[DD-RSH-CAM] hexagonal MoTe2, Re on the Mo site (ReMo): spectral width of the emission at T = 300 K (h⁺ capture, initial q = 0) = 0.26 eV
[transition-state theory on ωB97M(2)//PBE0-D3(BJ) with Lindemann falloff] gas-phase reaction Ni(acac)2 → Ni(acac)(CH3) + CH3C(O)CHCO, acac: acetylacetonate (remark: the same calculation in ωB97M-V missed its lab check on main-group rates; the saddle lies below the separated products; a ground state's spin is unsure; a bond opens before this saddle, over an unknown barrier; the products need a change of spin): log10(k_max / s⁻¹) at 300 °C in 100 Pa N2, with k_max an upper bound on the rate constant = -6.2
[RPBE//rev-vdW-DF2] step Ta(CH3O)2* + H* → Ta(CH3O)* + CH3OH* on Al3Ta(110) with Al termination (remark: this method puts whole depositions too far uphill): ΔEr (each adsorbed species calculated separately) = 0.66 eV
[LAK on r2SCAN geometries] non-crystalline InGaZnO4 formed by cooling at 3 kelvin per picosecond, Ga atom (neighbours O at 1.81, 1.81 and 1.87 Å; nearest metal Zn at 2.82 Å; 1.55 Å from the defect) with the most spin in its sphere at an O vacancy (charge +1; the missing O was bonded to 2 In, 1 Ga and 1 Zn; nearest metals Ga at 1.5 Å, Zn at 2.0 Å, In at 2.1 Å, In at 2.6 Å and Zn at 3.3 Å) (remark: not checked against measurements; a learned potential made the glass; the isotropic part lacks core polarization; this form is never the stable one in HSE06): ⁶⁹Ga isotropic HFC constant = 1118 MHz, smallest-magnitude principal value of the ⁶⁹Ga hyperfine tensor = 1060 MHz, principal ⁶⁹Ga hyperfine coupling constant of intermediate magnitude = 1061 MHz, ⁶⁹Ga hyperfine tensor eigenvalue of greatest magnitude = 1233 MHz
[collision theory for hard spheres 5 Å across] gas-phase ligand exchange between AlH(CH3)2 and Al(C2H5)3 to form Al(C2H5)(CH3)2 and AlH(C2H5)2 (remark: not checked against measurements; no saddle was found, and the real rate may be far lower): log10 of an upper bound on the high-pressure-limit rate coefficient in cm³ molecule⁻¹ s⁻¹ at 100 °C = -9.5, log10 of an upper bound on the high-pressure-limit rate coefficient in cm³ molecule⁻¹ s⁻¹ at 200 °C = -9.5, log10 of an upper bound on the high-pressure-limit rate coefficient in cm³ molecule⁻¹ s⁻¹ at 300 °C = -9.4, log10 of an upper bound on the high-pressure-limit rate coefficient in cm³ molecule⁻¹ s⁻¹ at 400 °C = -9.4
[HSE] aluminum nitride (AlN), Zn–vacancy complex (ZnAl–VN), ground-state configuration in each charge state (remark: not checked against measurements): (2+/+) double donor level above the valence band = 1.38 eV, pressure dependence of the (+2/+1) level above EV, d(ET − EV)/dP = -29 meV/GPa, rate of change with pressure of EC − ET for the (+2/+1) level = 73 meV/GPa
[r2SCAN+rVV10] phosphosilicate glass with one P to eight Si (modelled as Si32P4O74), one H2O molecule, at one cell's bottleneck, in a ring of 8 Si and 8 O atoms, centred 1.46 Å from the nearest atom of the undisturbed glass, closest contact H to O 1.56 Å, at the transition state (remark: the glass is a bond-switching model; a lower path may be missing): total Bader charge of the molecule = -0.01 e, greatest distance between bonded atoms of the molecule = 0.998 Å, max. atomic displ. (host atoms) = 0.88 Å, glass strain energy = 1.80 eV
[r2SCAN+rVV10] free-standing (001) slab of monoclinic (P21/c) ZrO2 with 6 cation layers, pristine surfaces, ε_biaxial = +1.5% (remark: not checked against measurements; the k-mesh can miss a band edge): E_vac − E_CBM(bulk) averaged over both faces = 3.41 eV